DFT results

DFT (PBEsol) predicts that a two-dimensional crystal of VNi<sub>3</sub>Te<sub>8</sub> (biaxial in-plane strain ε = +2.25%) has a work function of 4.59 eV.

DFT (PBE) predicts that Fe<sub>3</sub>Co<sub>2</sub>Al<sub>8</sub> (space group I-43m, no. 217) has a lattice constant a of 8.792 Å.

MACE-MPA-0+D3(BJ) (machine-learned potential) predicts that Rb5SeCl3 (space group P-62m) has a formation energy of -1.54 eV/atom.

DFT (r2SCAN) gives CoRuNiSi6 (space group P3m1) a density of states within about 0.2 eV of the Fermi level of 0.314 states/eV per atom.